Q: What does r2SCAN give for orthorhombic intermetallic NbRuIrCo (Pmmm, No. 47) (at 1.5 GPa) (remark: without LO-TO splitting)?
A: The highest Γ-point phonon frequency is 210 cm^-1.

Q: What does r2SCAN give for tetragonal ordered CaCuSb0.25As0.75 (I4mm, No. 107) (at 20 GPa) (remark: without LO-TO splitting)?
A: The highest Γ-point phonon frequency is 312 cm^-1.

Task: estimate the PET-OMat-S (machine-learned potential) result for monoclinic ordered BeZn1.5Cd0.5SeTe2 (C2, No. 5) (-1% uniaxial strain along [100]) (remark: without LO-TO splitting).
Answer: highest Γ-point phonon frequency 454 cm^-1

Task: estimate the r2SCAN result for monoclinic chromium copper telluride CrCuTe4 (P2/m, No. 10) (-1.5% biaxial strain in the (100) plane) (remark: without LO-TO splitting).
Answer: highest Γ-point phonon frequency 246 cm^-1